[vdW-DF3-opt1] orthorhombic RuBC in Amm2 (remark: doubtful: the cell and its end members may not have kept one structure): energy of mixing from RuB2 and RuC2 in the Pmmn structure = 63.53 meV/atom